SnSi6C7 (R3m), +2% biaxial strain in the (11-20) plane by MACE-MPA-0 (machine-learned potential) → energy relative to the unstrained cell 12.63 meV/atom, mean in-plane stress, positive in tension 8.686 GPa
CuAuSn<sub>8</sub> (C222) by r2SCAN → density 8.123 g/cm³, mean distance to the nearest neighbour 2.796 Å, lattice constant a 6.409 Å, lattice constant b 12.00 Å, lattice constant c 6.434 Å, mean distance from the Cu site to its 8 nearest neighbours 2.787 Å
MgZnSnO4 (Imma), at 6 GPa by WC → calculated smallest direct gap 1.639 eV
MgSn5O6 (Cm) by LDA → calculated band gap 0.7 eV
SnSi<sub>3</sub>O<sub>8</sub> (P2/m), -1.5% uniaxial strain along [001] by HSE06@PBE → calculated band gap 5.1 eV
MnFe<sub>3</sub>N (Pm-3m), -1% uniaxial strain along [110] by PBEsol (remark: doubtful) → density of states within about 0.2 eV of the Fermi level 1.284 states/eV per atom
Pb2STe (Pm) by PBEsol → mean distance from the Pb site to its first shell of neighbours 2.830 Å
Rb<sub>2</sub>PbO<sub>3</sub> (Cmcm) by SevenNet-0 (machine-learned potential) (remark: without LO-TO splitting) → highest zone-center phonon frequency 548 cm-1